Crystal & Space group & Case & Method & Nearest-neighbour Cl–Mg distance, charge state -1 [Å] \\
\hline
tetragonal MgZnSe$_2$ & #115 & chlorine interstitial, alloy with an ordered atomic arrangement & DD-RSH-CAM & 2.35 \\